DFT results

DFT-r2SCAN run on LaMg6Si2 in P4/mmm finished: mean interband ε2 from 800 to 2500 nm = 50
DFT-r2SCAN run on hexagonal Y3NiAl3Ge2 in #189 finished: mean interband ε2 from 800 to 2500 nm = 16